rhombohedral CdZnSn2O6 (space group R3, No. 146) / PBEsol / formation energy: -1.53 eV/atom
monoclinic Ca6STeSe4 (space group C2/m, No. 12) / PET-MAD-S 1.6 (machine-learned potential) / bulk modulus: 50 GPa
triclinic Si4SeS5O2 (space group P1, No. 1) / DD-r2SCANH / calculated band gap: 5.03 eV
tetragonal LuTi2Ga4 (space group I4/mmm, No. 139) / PBEsol+DMFT / largest lasting moment of a d shell in the paramagnet: 0.310 μB / largest instantaneous moment of a d shell: 1.664 μB / mass enhancement of the quasiparticles: 1.217
tetragonal Cd2Zn2SeTe3 (space group P-4m2, No. 115) / HSE06 / calculated smallest direct gap: 1.607 eV
tetragonal CaNi3B (space group P4mm, No. 99), on the lattice of CaPt3B / r2SCAN (remark: doubtful: a control may not isolate what it is meant to, or may not be quite as described) / lowest optical phonon at the zone centre (negative if imaginary): 102.9 cm⁻¹
tetragonal HfPb2SiO8 (space group I-4m2, No. 119) / PBEsol / lowest optical phonon at the zone centre (negative if imaginary): 44.31 cm⁻¹
rhombohedral ordered PbSe0.5Te0.5 (space group R-3m, No. 166), -3% biaxial strain in the (0001) plane / PBEsol / energy relative to the unstrained cell: 12.26 meV/atom / mean in-plane stress, positive in tension: -2.175 GPa